First-principles data

bare Ir(111), surface Ir atom (bonded to 9 Ir, and to O of the adsorbate; 0.1 Å above the adsorbate-free surface's top heavy atom) beside intact adsorbed EtOH, coverage 0.98 per nm² by PBEsol ΔSCF on r²SCAN+rVV10 geometries -> Fermi-referenced Ir 4f7/2 XPS binding energy calibrated to a single measured peak 60.64 eV, E<sub>B</sub>(Ir 4f7/2) − E<sub>B</sub>(substrate Ir 4f7/2) -0.17 eV